Relaxed structures from a DFT study of the reaction O-Zr(NEtMe)3* + N2H4 → O-Zr(NEtMe)2(NHNH2)* + HNEtMe (co-reactant's ligand exchange; following O-H* + Zr(NEtMe)4 → O-Zr(NEtMe)3* + HNEtMe; the grafted Zr is bonded to one O and one OH of the surface) on α-cristobalite SiO2(101) with 4.9 single silanols per nm²

They can include metastable forms, forms that only their symmetry keeps from distorting, and reference structures, such as a clean host or a free molecule. Many lattices were held, and may come from another functional. Learned potentials proposed many of the starting structures, and made any amorphous part.

A slab (9 C, 43 H, 5 N, 64 O, 32 Si and 1 Zr atoms), relaxed in r2SCAN+rVV10 with the first 40 atoms held:
154
Lattice="12.8567 0 0 -2.0524 12.6918 0 0 0 27.5" pbc="T T F"
H 7.08 2.814 6
H 3.353 5.987 6
H -0.375 9.16 6
H 8.755 12.333 6
H 1.73 0.184 6.474
H 10.859 3.357 6.474
H 7.132 6.53 6.474
H 3.405 9.703 6.474
O 5.86 1.102 7.332
O 2.133 4.275 7.332
O 11.262 7.448 7.332
O 7.535 10.621 7.332
Si 6.589 2.542 7.355
Si 2.862 5.715 7.355
Si -0.866 8.888 7.355
Si 8.264 12.061 7.355
Si 2.254 0.295 7.843
O 9.267 0.518 7.773
Si 11.383 3.467 7.843
O 5.539 3.691 7.773
Si 7.656 6.64 7.843
O 1.812 6.864 7.773
Si 3.929 9.813 7.843
O 10.941 10.037 7.773
O 0 2.816 7.898
O 9.129 5.989 7.898
O 5.402 9.162 7.898
O 1.675 12.335 7.898
Si 5.232 0.017 8.345
O 2.383 1.84 8.29
Si 1.505 3.19 8.345
O 11.512 5.013 8.29
Si 10.634 6.363 8.345
O 7.785 8.186 8.29
Si 6.907 9.536 8.345
O 4.058 11.358 8.29
O 7.806 2.577 8.414
O 4.078 5.75 8.414
O 0.351 8.923 8.414
O 9.481 12.096 8.414
Si 1.647 8.062 8.847
Si 9.107 1.72 8.853
O 10.408 2.677 8.865
Si 5.378 4.892 8.85
O 6.68 5.85 8.866
O 2.954 9.014 8.868
Si 10.785 11.24 8.851
O -0.775 12.199 8.864
O 5.232 0.689 9.811
O 1.542 3.823 9.827
O 10.66 7.002 9.826
O 6.899 10.158 9.841
O 5.189 4.312 10.345
O 1.417 7.443 10.32
O 10.614 10.662 10.348
O 8.938 1.146 10.357
O 0.088 2.144 11.23
O 9.227 5.31 11.229
O 1.776 11.661 11.181
Si 4.567 0.407 11.254
Si 0.881 3.558 11.269
Si 10.009 6.729 11.27
O 5.5 8.502 11.32
Si 6.286 9.916 11.316
O -0.146 4.762 11.6
O 8.978 7.92 11.63
O 3.547 1.592 11.656
O 5.272 11.11 11.711
Si 1.934 7.648 11.837
Si 9.426 1.351 11.89
Si 5.672 4.504 11.876
Si -1.724 10.861 11.872
O 3.399 6.985 12.02
O 7.148 3.888 12.102
O -0.259 10.238 12.104
O 10.893 0.729 12.15
O 2.097 9.21 12.181
O 5.763 0.441 12.346
O 9.537 2.913 12.283
O 5.79 6.064 12.284
Si 1.303 10.616 12.345
O -1.626 12.425 12.267
Si 12.447 1.107 12.377
O 2.021 3.568 12.412
Si 8.686 4.283 12.367
O 11.17 6.744 12.394
Si 4.915 7.42 12.369
O 7.49 9.931 12.401
Si -0.365 5.881 12.75
O 8.377 0.564 12.84
Si 3.352 2.726 12.812
O 4.632 3.725 12.829
O 0.903 6.885 12.832
Si 8.819 9.069 12.757
O 10.071 10.084 12.814
Si 5.016 12.299 12.781
O -0.188 1.794 13.842
O 8.857 4.989 13.83
O 5.07 8.116 13.833
O 1.659 11.264 13.754
H 0.714 1.751 14.196
H 6.166 1.842 14.237
H 9.758 5.004 14.182
O -0.691 5.158 14.173
O 8.65 8.418 14.24
O 3.056 2.104 14.263
H -0.374 4.253 14.284
H 8.474 7.47 14.275
O 4.686 11.741 14.278
H 7.527 11.447 14.369
H 4.637 7.704 14.585
H 2.649 8.788 14.773
H 5.554 11.394 14.762
H 3.778 1.733 14.885
H -0.179 12.645 14.938
H 7.211 10.018 15.093
H -1.148 10.339 15.094
N 7.032 11.022 15.15
H 10.478 11.607 15.194
C 6.111 1.943 15.321
H 5.938 3.009 15.525
Zr 2.57 11.749 15.482
H 7.094 1.677 15.739
C -1.519 11.164 15.708
H 2.143 7.454 15.823
C 2.293 8.536 15.779
N 5.032 1.121 15.873
H 1.316 9.012 15.913
C -0.435 12.219 15.914
N 7.563 11.617 16.346
H 1.205 0.357 16.518
N 0.787 11.719 16.531
H 8.45 11.179 16.583
H 4.234 8.459 16.745
H 10.988 10.749 16.659
C 3.275 9.007 16.841
N 3.516 10.429 16.756
H 4.046 3.494 16.862
H 2.784 2.277 17.083
H 6.911 11.413 17.094
C 4.788 1.495 17.278
C 3.763 2.61 17.44
H 4.647 11.965 17.647
H 5.743 1.795 17.737
H 4.44 0.622 17.845
H 2.887 8.743 17.842
H 5.357 10.337 17.787
C 4.407 10.902 17.786
C 0.578 11.298 17.899
H -0.097 10.432 17.983
H 1.528 11.012 18.358
H 3.668 2.903 18.489
H 0.138 12.107 18.508
H 3.98 10.791 18.798

A slab (9 C, 43 H, 5 N, 64 O, 32 Si and 1 Zr atoms), relaxed in r2SCAN+rVV10 with the first 40 atoms held:
154
Lattice="12.8567 0 0 -2.0524 12.6918 0 0 0 27.5" pbc="T T F"
H 7.08 2.814 6
H 3.353 5.987 6
H -0.375 9.16 6
H 8.755 12.333 6
H 1.73 0.184 6.474
H 10.859 3.357 6.474
H 7.132 6.53 6.474
H 3.405 9.703 6.474
O 5.86 1.102 7.332
O 2.133 4.275 7.332
O 11.262 7.448 7.332
O 7.535 10.621 7.332
Si 6.589 2.542 7.355
Si 2.862 5.715 7.355
Si -0.866 8.888 7.355
Si 8.264 12.061 7.355
Si 2.254 0.294 7.843
O 9.266 0.518 7.774
Si 11.383 3.467 7.843
O 5.539 3.691 7.774
Si 7.656 6.64 7.843
O 1.812 6.864 7.774
Si 3.929 9.813 7.843
O 10.942 10.037 7.774
O 0 2.816 7.898
O 9.129 5.989 7.898
O 5.402 9.162 7.898
O 1.675 12.335 7.898
Si 5.232 0.017 8.345
O 2.383 1.84 8.29
Si 1.505 3.19 8.345
O 11.512 5.013 8.29
Si 10.634 6.363 8.345
O 7.785 8.186 8.29
Si 6.907 9.536 8.345
O 4.058 11.358 8.29
O 7.806 2.577 8.414
O 4.078 5.75 8.414
O 0.351 8.923 8.414
O 9.48 12.096 8.414
Si 5.378 4.891 8.849
Si 1.647 8.063 8.847
Si 9.107 1.719 8.859
O 10.407 2.677 8.865
O 6.678 5.852 8.866
O 2.956 9.013 8.868
Si 10.785 11.24 8.85
O -0.775 12.2 8.865
O 5.225 0.703 9.799
O 1.534 3.83 9.824
O 10.662 7.005 9.825
O 6.895 10.155 9.845
O 5.197 4.304 10.342
O 1.419 7.45 10.323
O 10.616 10.658 10.347
O 8.943 1.147 10.365
O 0.068 2.173 11.242
O 9.205 5.332 11.228
O 1.786 11.695 11.208
Si 4.576 0.446 11.254
Si 0.871 3.582 11.268
Si 9.998 6.744 11.264
Si 6.266 9.961 11.319
O 5.474 8.547 11.36
O 3.546 1.632 11.633
O -0.151 4.795 11.592
O 8.974 7.948 11.609
O 5.271 11.163 11.703
Si 1.923 7.671 11.842
Si 9.416 1.357 11.904
Si 5.669 4.515 11.874
Si -1.718 10.875 11.868
O 3.383 6.998 12.043
O 7.142 3.907 12.131
O -0.253 10.261 12.11
O 10.888 0.745 12.178
O 5.791 6.086 12.242
O 2.099 9.231 12.18
O -1.63 12.441 12.247
O 5.787 0.519 12.316
O 9.533 2.928 12.275
Si 12.444 1.123 12.385
O 2.011 3.598 12.409
Si 8.685 4.297 12.37
O 11.149 6.761 12.4
Si 4.904 7.425 12.367
O 7.471 9.958 12.414
Si 1.311 10.642 12.362
Si -0.377 5.906 12.747
Si 8.81 9.096 12.732
Si 3.343 2.749 12.804
O 4.615 3.762 12.831
O 0.883 6.92 12.836
O 10.069 10.098 12.811
Si 4.994 12.325 12.819
O 8.377 0.582 12.87
O 8.891 5.005 13.831
O 1.661 11.263 13.781
O -0.164 1.785 13.857
O 5.059 8.052 13.875
H 0.75 1.753 14.184
H 6.175 1.851 14.209
O 3.048 2.11 14.243
H 9.799 4.984 14.168
O -0.704 5.181 14.17
O 8.578 8.429 14.207
H -0.337 4.298 14.306
H 8.623 7.465 14.257
O 4.636 11.74 14.263
H 4.536 7.626 14.562
H 6.605 9.42 14.659
H 7.604 11.7 14.723
H 3.782 1.727 14.869
H 2.72 8.759 14.895
H 5.604 10.84 14.851
H -0.067 12.666 14.983
H -1.015 10.345 15.072
H 10.608 11.613 15.177
C 6.095 1.973 15.289
N 6.419 10.215 15.281
H 5.927 3.044 15.469
H 8.389 10.464 15.462
N 7.563 11.057 15.512
Zr 2.683 11.757 15.451
H 7.064 1.709 15.738
C -1.401 11.155 15.698
N 4.995 1.17 15.833
C 2.384 8.526 15.913
C -0.319 12.205 15.943
H 2.254 7.443 15.989
H 1.403 8.992 16.041
H 6.083 9.862 16.175
N 0.904 11.688 16.543
H 1.316 0.319 16.577
H 11.083 10.722 16.631
H 4.134 3.634 16.734
N 3.63 10.455 16.771
H 2.782 2.517 16.94
H 4.313 8.464 16.904
C 3.367 9.049 16.952
C 4.72 1.593 17.22
C 3.771 2.784 17.319
H 4.636 12.091 17.628
H 5.673 1.841 17.714
H 4.285 0.758 17.78
C 4.439 11.028 17.82
H 5.43 10.541 17.923
C 0.692 11.247 17.902
H 2.968 8.853 17.964
H 0.018 10.378 17.975
H 3.669 3.107 18.36
H 1.64 10.961 18.363
H 0.244 12.044 18.524
H 3.964 10.951 18.812

A slab (6 C, 34 H, 4 N, 64 O, 32 Si and 1 Zr atoms), relaxed in r2SCAN+rVV10 with the first 40 atoms held:
141
Lattice="12.8567 0 0 -2.0524 12.6918 0 0 0 27.5" pbc="T T F"
H 7.08 2.814 6
H 3.353 5.987 6
H -0.375 9.16 6
H 8.755 12.333 6
H 1.73 0.184 6.474
H 10.859 3.357 6.474
H 7.132 6.53 6.474
H 3.405 9.703 6.474
O 5.86 1.102 7.332
O 2.133 4.275 7.332
O 11.262 7.448 7.332
O 7.535 10.621 7.332
Si 6.589 2.542 7.355
Si 2.862 5.715 7.355
Si -0.866 8.888 7.355
Si 8.264 12.061 7.355
Si 2.254 0.295 7.843
O 9.267 0.518 7.773
Si 11.383 3.467 7.843
O 5.539 3.691 7.773
Si 7.656 6.64 7.843
O 1.812 6.864 7.773
Si 3.929 9.813 7.843
O 10.941 10.037 7.773
O 0 2.816 7.898
O 9.129 5.989 7.898
O 5.402 9.162 7.898
O 1.675 12.335 7.898
Si 5.232 0.017 8.345
O 2.383 1.84 8.29
Si 1.505 3.19 8.345
O 11.512 5.013 8.29
Si 10.634 6.363 8.345
O 7.785 8.186 8.29
Si 6.907 9.536 8.345
O 4.058 11.358 8.29
O 7.806 2.577 8.414
O 4.078 5.75 8.414
O 0.351 8.923 8.414
O 9.481 12.096 8.414
Si 1.65 8.062 8.849
Si 9.108 1.72 8.853
O 10.408 2.678 8.866
Si 5.379 4.893 8.854
O 6.681 5.849 8.864
O 2.952 9.021 8.865
Si 10.781 11.238 8.855
O -0.775 12.195 8.865
O 5.206 0.669 9.826
O 1.517 3.849 9.812
O 10.657 7.009 9.822
O 6.93 10.184 9.823
O 1.464 7.433 10.324
O 8.941 1.144 10.358
O 5.201 4.324 10.358
O 10.58 10.664 10.352
O 0.093 2.175 11.247
O 9.188 5.359 11.237
O 5.454 8.531 11.224
Si 4.553 0.456 11.291
Si 0.848 3.61 11.252
Si 9.979 6.774 11.26
Si 6.257 9.935 11.261
O 1.714 11.738 11.295
O -0.197 4.803 11.572
O 8.961 7.983 11.59
O 5.242 11.145 11.607
O 3.572 1.678 11.682
Si 9.421 1.372 11.891
Si 5.669 4.556 11.893
Si 1.933 7.687 11.853
Si 11.079 10.865 11.884
O 3.405 7.079 12.134
O -0.318 10.231 12.109
O 10.89 0.776 12.175
O 7.136 3.936 12.165
O 5.805 6.127 12.247
O 2.058 9.259 12.15
O 9.516 2.94 12.259
O -1.657 12.432 12.26
O 5.78 0.483 12.362
Si 12.45 1.132 12.393
O 2.009 3.684 12.366
Si 8.685 4.319 12.38
O 11.131 6.792 12.398
Si 4.944 7.487 12.364
O 7.41 9.957 12.397
Si 1.231 10.633 12.398
Si -0.398 5.924 12.728
Si 8.74 9.1 12.744
Si 5.029 12.297 12.715
O 8.361 0.585 12.839
Si 3.316 2.832 12.807
O 0.876 6.915 12.813
O 10.009 10.096 12.834
O 4.616 3.805 12.859
O 8.933 4.997 13.845
O 5.168 8.186 13.824
O -0.148 1.81 13.854
O 1.531 11.168 13.862
O -0.739 5.196 14.149
H 0.777 1.822 14.156
H 9.853 4.979 14.15
H 6.078 8.158 14.155
O 8.392 8.373 14.162
O 4.709 11.61 14.179
O 2.923 2.244 14.252
H -0.337 4.333 14.309
H 8.762 7.494 14.309
H 4.988 10.693 14.327
H 5.627 1.362 14.616
H 3.646 1.83 14.832
H 2.223 8.579 14.756
H -1.031 10.629 15.183
N 4.977 0.99 15.304
H 2.052 0.2 15.423
H 10.619 11.888 15.493
Zr 2.534 11.575 15.577
C 2.028 8.445 15.824
C -1.393 11.344 15.927
H 1.712 7.41 15.972
H 1.186 9.088 16.104
H 4.075 8.055 16.316
C -0.278 12.312 16.313
H 6.712 0.806 16.406
N 5.711 0.681 16.52
N 3.741 10.121 16.464
C 3.278 8.749 16.631
H 5.792 9.593 16.597
H 11.091 10.784 16.789
N 0.923 11.663 16.828
H 5.427 11.299 16.919
H 1.399 0.352 17.05
C 5.054 10.28 17.049
H 5.389 1.252 17.294
H 3.094 8.54 17.701
H 5.051 10.064 18.13
H 0.014 10.223 18.11
C 0.744 11.047 18.125
H 1.694 10.636 18.477
H 0.393 11.778 18.87

A slab (6 C, 34 H, 4 N, 64 O, 32 Si and 1 Zr atoms), relaxed in r2SCAN+rVV10 with the first 40 atoms held:
141
Lattice="12.8567 0 0 -2.0524 12.6918 0 0 0 27.5" pbc="T T F"
H 7.08 2.814 6
H 3.353 5.987 6
H -0.375 9.16 6
H 8.755 12.333 6
H 1.73 0.184 6.474
H 10.859 3.357 6.474
H 7.132 6.53 6.474
H 3.405 9.703 6.474
O 5.86 1.102 7.332
O 2.133 4.275 7.332
O 11.262 7.448 7.332
O 7.535 10.621 7.332
Si 6.589 2.542 7.355
Si 2.862 5.715 7.355
Si -0.866 8.888 7.355
Si 8.264 12.061 7.355
Si 2.254 0.295 7.843
O 9.267 0.518 7.773
Si 11.383 3.467 7.843
O 5.539 3.691 7.773
Si 7.656 6.64 7.843
O 1.812 6.864 7.773
Si 3.929 9.813 7.843
O 10.941 10.037 7.773
O 0 2.816 7.898
O 9.129 5.989 7.898
O 5.402 9.162 7.898
O 1.675 12.335 7.898
Si 5.232 0.017 8.345
O 2.383 1.84 8.29
Si 1.505 3.19 8.345
O 11.512 5.013 8.29
Si 10.634 6.363 8.345
O 7.785 8.186 8.29
Si 6.907 9.536 8.345
O 4.058 11.358 8.29
O 7.806 2.577 8.414
O 4.078 5.75 8.414
O 0.351 8.923 8.414
O 9.481 12.096 8.414
Si 1.651 8.062 8.85
Si 9.109 1.72 8.853
O 10.407 2.678 8.866
Si 5.378 4.892 8.854
O 6.681 5.849 8.864
O 2.952 9.021 8.865
Si 10.781 11.237 8.855
O -0.775 12.195 8.865
O 5.208 0.672 9.824
O 1.516 3.853 9.809
O 10.658 7.01 9.822
O 6.927 10.184 9.823
O 1.466 7.436 10.326
O 8.944 1.144 10.358
O 5.201 4.323 10.358
O 10.581 10.663 10.352
O 0.091 2.18 11.245
Si 0.845 3.615 11.249
O 9.179 5.369 11.238
O 5.455 8.536 11.234
Si 4.555 0.459 11.288
Si 9.978 6.78 11.26
Si 6.258 9.94 11.264
O 1.72 11.739 11.291
O -0.199 4.808 11.57
O 8.966 7.994 11.586
O 5.246 11.153 11.61
O 3.57 1.68 11.674
Si 9.425 1.38 11.89
Si 5.668 4.554 11.893
Si 1.933 7.69 11.856
Si 11.082 10.868 11.883
O 3.405 7.082 12.139
O -0.313 10.238 12.107
O 10.892 0.784 12.18
O 7.135 3.936 12.167
O 5.803 6.126 12.245
O 2.06 9.262 12.154
O 9.519 2.95 12.25
O -1.655 12.437 12.253
O 5.781 0.491 12.359
Si 12.454 1.137 12.394
O 2.009 3.691 12.361
Si 8.683 4.324 12.379
O 11.129 6.794 12.399
Si 4.945 7.488 12.369
O 7.415 9.967 12.396
Si 1.235 10.639 12.399
Si -0.4 5.927 12.727
Si 8.744 9.108 12.744
Si 5.032 12.309 12.714
O 8.363 0.597 12.839
Si 3.312 2.833 12.801
O 0.875 6.919 12.814
O 10.014 10.102 12.839
O 4.614 3.803 12.859
O 8.932 4.998 13.846
O 5.171 8.177 13.833
O -0.134 1.813 13.853
O 1.54 11.181 13.86
H 0.794 1.829 14.147
O -0.739 5.199 14.148
O 2.91 2.237 14.241
H 9.853 4.979 14.15
H 6.084 8.154 14.159
O 8.391 8.376 14.159
O 4.71 11.63 14.182
H -0.332 4.339 14.312
H 8.767 7.501 14.309
H 5.002 10.72 14.344
H 5.622 1.394 14.596
H 3.634 1.833 14.825
H 2.227 8.624 14.755
N 4.984 1.019 15.293
H -0.112 12.673 15.309
Zr 2.544 11.605 15.571
C 2.034 8.491 15.823
H 1.709 7.459 15.972
H 1.195 9.141 16.105
H 4.08 8.093 16.307
H 6.735 0.841 16.368
H -1.113 11.766 16.433
C -0.241 12.44 16.374
N 5.737 0.709 16.497
N 3.749 10.159 16.472
C 3.286 8.786 16.63
H 5.798 9.628 16.625
H 0.616 1.52 16.721
N 0.947 11.735 16.839
H 5.433 11.336 16.937
H 2.344 1.741 17.042
C 1.51 1.039 17.13
C 5.058 10.318 17.068
H 5.422 1.274 17.278
H 3.104 8.569 17.698
H -0.088 10.389 18.097
C 0.768 11.084 18.118
H 1.329 0.851 18.192
H 5.044 10.107 18.15
H 1.663 10.513 18.377
H 0.585 11.797 18.935

A slab (6 C, 34 H, 4 N, 64 O, 32 Si and 1 Zr atoms), relaxed in r2SCAN+rVV10 with the first 40 atoms held:
141
Lattice="12.8567 0 0 -2.0524 12.6918 0 0 0 27.5" pbc="T T F"
H 7.08 2.814 6
H 3.353 5.987 6
H -0.375 9.16 6
H 8.755 12.333 6
H 1.73 0.184 6.474
H 10.859 3.357 6.474
H 7.132 6.53 6.474
H 3.405 9.703 6.474
O 5.86 1.102 7.332
O 2.133 4.275 7.332
O 11.262 7.448 7.332
O 7.535 10.621 7.332
Si 6.589 2.542 7.355
Si 2.862 5.715 7.355
Si -0.866 8.888 7.355
Si 8.264 12.061 7.355
Si 2.254 0.295 7.843
O 9.267 0.518 7.773
Si 11.383 3.467 7.843
O 5.539 3.691 7.773
Si 7.656 6.64 7.843
O 1.812 6.864 7.773
Si 3.929 9.813 7.843
O 10.941 10.037 7.773
O 0 2.816 7.898
O 9.129 5.989 7.898
O 5.402 9.162 7.898
O 1.675 12.335 7.898
Si 5.232 0.017 8.345
O 2.383 1.84 8.29
Si 1.505 3.19 8.345
O 11.512 5.013 8.29
Si 10.634 6.363 8.345
O 7.785 8.186 8.29
Si 6.907 9.536 8.345
O 4.058 11.358 8.29
O 7.806 2.577 8.414
O 4.078 5.75 8.414
O 0.351 8.923 8.414
O 9.481 12.096 8.414
Si 9.108 1.719 8.854
O 10.408 2.677 8.866
Si 5.379 4.893 8.853
O 6.681 5.849 8.865
Si 1.65 8.062 8.851
O 2.952 9.02 8.865
Si 10.78 11.238 8.854
O -0.775 12.194 8.865
O 5.209 0.673 9.824
O 1.52 3.842 9.816
O 10.659 7.01 9.822
O 6.933 10.187 9.821
O 1.464 7.441 10.331
O 10.571 10.661 10.348
O 8.937 1.143 10.358
O 5.204 4.321 10.356
O 9.208 5.345 11.236
O 5.467 8.522 11.215
Si 4.559 0.445 11.287
O 0.095 2.166 11.251
Si 0.856 3.599 11.259
Si 9.989 6.766 11.262
Si 6.264 9.93 11.259
O 1.725 11.723 11.272
O -0.182 4.796 11.585
O 8.962 7.966 11.597
O 5.243 11.134 11.609
O 3.573 1.66 11.688
Si 9.421 1.362 11.89
Si 5.679 4.549 11.888
Si 1.941 7.688 11.86
Si 11.08 10.854 11.877
O 3.414 7.076 12.127
O -0.314 10.218 12.08
O 10.89 0.759 12.163
O 7.147 3.931 12.155
O 5.813 6.12 12.246
O 2.067 9.257 12.168
O 9.522 2.928 12.266
O -1.653 12.42 12.259
O 5.783 0.472 12.359
Si 12.448 1.118 12.39
O 2.017 3.662 12.376
Si 8.696 4.31 12.379
O 11.145 6.791 12.394
Si 4.954 7.482 12.356
O 7.419 9.952 12.392
Si 1.23 10.631 12.382
Si -0.388 5.922 12.734
Si 8.744 9.091 12.745
Si 5.03 12.285 12.718
O 8.362 0.575 12.839
Si 3.331 2.819 12.811
O 0.889 6.912 12.822
O 10.018 10.081 12.832
O 4.628 3.795 12.853
O 8.938 4.993 13.843
O 5.179 8.184 13.814
O 1.5 11.195 13.84
O -0.162 1.791 13.855
H 6.093 8.168 14.139
H 0.757 1.797 14.17
H 9.857 4.975 14.151
O -0.741 5.205 14.156
O 8.389 8.371 14.166
O 4.712 11.598 14.181
O 2.959 2.24 14.266
H -0.321 4.356 14.339
H 8.755 7.491 14.316
H 4.925 10.658 14.296
H 5.689 1.399 14.657
H 3.683 1.862 14.857
H -1.054 10.705 15.121
N 5.046 1.013 15.343
H 2.03 0.272 15.42
H 10.595 11.968 15.418
Zr 2.483 11.617 15.56
H 3.249 8.051 15.672
H 1.789 9.044 15.77
C -1.431 11.413 15.865
C 2.752 8.835 16.261
N 3.56 10.046 16.33
C -0.318 12.366 16.292
H 6.8 0.636 16.366
N 5.797 0.612 16.52
H 5.351 8.96 16.478
H 5.499 10.708 16.669
H 11.03 10.843 16.709
N 0.87 11.698 16.812
C 4.866 9.847 16.922
H 1.35 0.393 17.037
H 5.563 1.188 17.322
H 2.508 8.425 17.252
H -0.07 10.234 18.045
C 0.662 11.054 18.091
C 4.836 9.691 18.441
H 1.604 10.635 18.456
H 4.241 8.825 18.741
H 5.846 9.555 18.838
H 0.299 11.773 18.844
H 4.398 10.58 18.903

A slab (6 C, 34 H, 4 N, 64 O, 32 Si and 1 Zr atoms), relaxed in r2SCAN+rVV10 with the first 40 atoms held:
141
Lattice="12.8567 0 0 -2.0524 12.6918 0 0 0 27.5" pbc="T T F"
H 7.08 2.814 6
H 3.353 5.987 6
H -0.375 9.16 6
H 8.755 12.333 6
H 1.73 0.184 6.474
H 10.859 3.357 6.474
H 7.132 6.53 6.474
H 3.405 9.703 6.474
O 5.86 1.102 7.332
O 2.133 4.275 7.332
O 11.262 7.448 7.332
O 7.535 10.621 7.332
Si 6.589 2.542 7.355
Si 2.862 5.715 7.355
Si -0.866 8.888 7.355
Si 8.264 12.061 7.355
Si 2.254 0.294 7.843
O 9.266 0.518 7.774
Si 11.383 3.467 7.843
O 5.539 3.691 7.774
Si 7.656 6.64 7.843
O 1.812 6.864 7.774
Si 3.929 9.813 7.843
O 10.942 10.037 7.774
O 0 2.816 7.898
O 9.129 5.989 7.898
O 5.402 9.162 7.898
O 1.675 12.335 7.898
Si 5.232 0.017 8.345
O 2.383 1.84 8.29
Si 1.505 3.19 8.345
O 11.512 5.013 8.29
Si 10.634 6.363 8.345
O 7.785 8.186 8.29
Si 6.907 9.536 8.345
O 4.058 11.358 8.29
O 7.806 2.577 8.414
O 4.078 5.75 8.414
O 0.351 8.923 8.414
O 9.48 12.096 8.414
Si 9.108 1.719 8.853
O 10.408 2.678 8.866
Si 5.378 4.89 8.851
O 6.679 5.851 8.866
Si 1.653 8.065 8.854
O 2.956 9.02 8.866
Si 10.781 11.239 8.852
O -0.775 12.196 8.866
O 5.223 0.697 9.807
O 1.526 3.833 9.823
O 10.658 7.004 9.825
O 6.903 10.176 9.831
O 5.193 4.293 10.341
O 1.477 7.474 10.349
O 10.577 10.656 10.344
O 8.944 1.138 10.356
Si 4.54 0.439 11.246
O 9.177 5.356 11.239
O 1.732 11.703 11.183
O 0.07 2.18 11.256
Si 0.86 3.596 11.269
Si 9.977 6.765 11.263
O 5.459 8.534 11.285
Si 6.252 9.945 11.285
O 3.535 1.639 11.635
O -0.156 4.814 11.59
O 8.963 7.977 11.592
O 5.242 11.151 11.654
Si 9.425 1.371 11.887
Si 5.661 4.512 11.876
Si 1.934 7.721 11.885
Si 11.087 10.861 11.869
O 7.134 3.906 12.145
O -0.304 10.237 12.084
O 10.885 0.76 12.183
O 9.529 2.94 12.246
O 5.786 6.086 12.214
O 3.397 7.094 12.179
O 2.067 9.286 12.224
O -1.654 12.428 12.242
O 5.747 0.477 12.329
Si 12.445 1.122 12.394
O 2.009 3.624 12.402
Si 8.677 4.305 12.374
O 11.129 6.778 12.401
Si 4.951 7.453 12.386
O 7.428 9.972 12.397
Si 1.239 10.677 12.358
Si -0.389 5.932 12.74
Si 8.749 9.103 12.738
Si 5.008 12.337 12.725
O 8.358 0.599 12.837
Si 3.326 2.759 12.802
O 4.61 3.754 12.837
O 0.867 6.947 12.834
O 10.028 10.085 12.824
O 8.907 4.975 13.844
O 1.516 11.382 13.754
O -0.144 1.774 13.864
O 5.212 8.059 13.884
H 6.144 8.117 14.144
H 0.783 1.773 14.158
O 2.977 2.115 14.233
H 9.819 4.94 14.168
O -0.724 5.208 14.164
O 8.387 8.389 14.162
O 4.595 11.748 14.202
H -0.301 4.359 14.338
H 8.806 7.541 14.349
H 6.072 1.715 14.36
H 5.219 11.338 14.812
H 3.648 1.674 14.86
H -1.001 10.126 15.045
H 3.912 9.003 15.125
H -0.243 12.489 15.298
C 5.917 1.888 15.425
H 10.505 11.226 15.363
H 5.68 2.956 15.531
Zr 2.442 11.644 15.541
N 3.227 9.465 15.722
C -1.447 10.788 15.793
N 4.843 1.043 15.949
H 6.87 1.71 15.945
H 2.648 8.779 16.199
C -0.457 11.878 16.186
N 3.779 10.465 16.6
H 11.111 10.183 16.653
N 0.805 11.375 16.724
H 3.935 3.528 16.8
H 2.576 2.41 16.943
H -0.919 12.558 16.922
C 4.5 1.484 17.316
H 4.346 10.085 17.348
C 3.549 2.676 17.365
H 4.039 0.652 17.859
H 5.429 1.732 17.854
H 0.002 9.953 18.085
C 0.679 10.818 18.052
H 3.397 2.999 18.399
H 1.657 10.494 18.415
H 0.282 11.563 18.762
